First-principles data

r2SCAN+U gives BaCo₂O₈V₂ in No. 148 a quadrupole coupling size (Co) of 105 MHz, a highest NQR line (Co) of 22.5 MHz, a field gradient Vzz (V) of 0.028 ×10²¹ V/m², a field gradient's asymmetry (V) of 0.00, a quadrupole coupling size (V) of 0.036 MHz and a highest NQR line (V) of 0.008 MHz.